Computed values

Pd2Si (space group P-62m), dissolved W, rich limits set by the pure elements or spontaneous vacancies, ignoring other compounds | PBEsol on r2SCAN geometries (remark: the same calculation in r2SCAN missed its lab check) | Pd-rich equilibrium activation enthalpy of diffusion via V_Pd, with its most stable site as the zero of energy 4.15 eV | Q (V_Pd mechanism, equilibrium, Si-rich, from the most stable site) 2.06 eV